PET-OMat-S (machine-learned potential) run on Ir8Ge (space group I4/mmm), +2% biaxial strain in the (110) plane finished: atomic volume = 15 Å^3/atom
r2SCAN run on scandium aluminum oxide Sc₃AlO₆ (space group R3) finished: mass density = 3.945 g/cm3, ⟨d_NN⟩ = 1.974 angstrom, a-axis length = 5.208 angstrom, length of lattice vector c = 13.86 angstrom, mean distance between the aluminum site and the 6 closest atoms = 1.944 angstrom